{"formula": "Cu2GaBi", "sg": "P-6m2, no. 187", "case": "(11-20)-oriented surface, 4.1 Å thin film", "xc": "DFT (PBEsol)", "remark": "doubtful", "density of electronic states g(E) within roughly 0.2 eV on either side of the Fermi level [states/eV per atom]": 0.098}
{"formula": "Sn3PbSe2Te2", "sg": "I4/mmm, no. 139", "xc": "MS2", "remark": "doubtful: it includes the strain energy of another functional's geometry", "energy relative to the composition-weighted average of Pb2SeTe and Sn2SeTe in their P4/mmm forms [meV per atom]": -2.900}